Calculated properties

MgO in Fm-3m, Co on Mg's site, charge +1 by DFT-r2SCAN (remark: such values missed their lab check, which had only other elements; the ground state's spin is unsure; the frozen core may make Mg's shifts 10 to 20% too large) => mean initial-state Mg 2p binding energy shift of 9 atoms at 3.0 Å from the defect centre, relative to the pristine crystal 0.36 eV, mean initial-state Mg 2p binding energy shift of 2 atoms at 4.2 Å from the defect centre, relative to the pristine crystal 0.49 eV